At the HSE06 level, tetragonal Pd2AgSn (P4/mmm) (fixed Pd2CuSn cell) shows a calculated Eg of 0.00 eV.
At the SevenNet-0 (machine-learned potential) level, tetragonal Na2SnH5F (I4mm) (remark: doubtful: it relaxed to a cell whose proportions differ from the given one's by over 8%) shows an elastic stiffness constant C44 of 5.88 GPa, a ν (Hill average) of 0.324, a polycrystalline longitudinal sound velocity of 3.744 km s⁻¹, a transverse acoustic velocity vT in polycrystalline form of 1.911 km s⁻¹ and a Debye temperature (elastic) of 267.1 K.
At the SevenNet-0 (machine-learned potential) level, TiSi2-type TiGe2 (ε_[100] = +3%, uniaxial) shows an elastic strain energy of 3.323 meV per atom and a tension-positive uniaxial stress of 2.294 GPa.
According to MS2, orthorhombic Ag3GeS4 (Pmn2_1) has an average DOS within approximately ±0.4 eV of the Fermi level of 0.597 states/eV per atom.
At the optB88-vdW level, monoclinic Hf4N5 (C2/m) shows an average DOS within approximately ±0.2 eV of the Fermi level of 0.176 states/eV per atom.
According to LDA, Zr2PtSi2 (Immm) (remark: doubtful: it includes the strain energy of another functional's geometry) has a formation energy of -1.11 eV atom⁻¹.
At the r2SCAN level, CaCoIn (Pnma) (at 0.5 GPa) shows an average DOS within approximately ±0.4 eV of the Fermi level of 0.976 states/eV per atom.
According to PBEsol, monoclinic InSc3O6 (Cm) has a formation energy of -3.08 eV atom⁻¹.